First-principles data

- Ge dangling bond back-bonded to two Ge and one O near the HfO2/Ge(001) interface, 0.4 Å into the Ge from interface 2, the lower (001) face of Ge against HfO2, total charge 0, reaction: Ge-H + H′2 → Ge-H′ + HH′: DFT-r2SCAN (remark: one path at one site in one model; an end point may not be fully relaxed; not checked against measurements) relative energy of the final state (zero = neutral passivated site alone + H2 gas) 0.55 eV